Simulation summary

InGaZnO4 (R3m) with Zr on 25% of the Zn sites (3.1×10²¹ cm⁻³), crystal with Ga and Zn in separate layers, periodic array of neutral dopants, at the undoped r2SCAN lattice, no spin-orbit coupling by LAK on r²SCAN geometries (remark: not checked against measurements) => rms electron–defect scattering matrix element of the dopant multiplied by supercell volume Ω, for q = 1.12 Å⁻¹ at 2.69 eV from the conduction band edge 22 eV Å³